Simulation summary

Formula; Case; Functional; Remark; CQ(⁷⁵As) [MHz]; Voronoi atomic spin population ρ [electrons]
ZB gallium arsenide; hydrogen interstitial adjacent to tin replacing gallium, charge +1, spin 1/2, about C3v symmetry, nucleus: As with 3 Ga at 2.47 Å and 1 Sn at 2.60 Å, 2.6 Å from the atom with the most spin, mean of 3 alike; DD-PBE0 on HSE06 geometries; this charge is never the stable one; 59.2; 0.072